First-principles data

Compound & Space group & Functional & Magnetic moment [μB/atom] \\
\hline
RhZr3Hf2Sb3 & P63/mcm & r²SCAN & 0.00 \\
Y4Pd3Sb8 & P-42m & PBE & 0.00 \\
K2NiF4-type CoK2F4 & - & r²SCAN & 0.00 \\
GaIrHf & P-62m & PBE & 0.00 \\
VOF & Pca21 & r2SCAN+rVV10 & 0.67 \\
AgAsS2 & R-3 & r2SCANh & 0.00 \\
SrBa2Cl6 & Immm & r2SCAN0 & 0.00 \\
tetragonal YC2 & I4/mmm & PBE & 0.00 \\
PaYRa2O6 & Fm-3m & r²SCAN & 0.00 \\
SnCu2Tl2S4 & Ibam & r²SCAN & 0.00 \\
Cd2P3I & C2/c & r2SCAN+rVV10 & 0.00 \\
In2Rh3Ba & P6/mmm & r²SCAN & 0.00 \\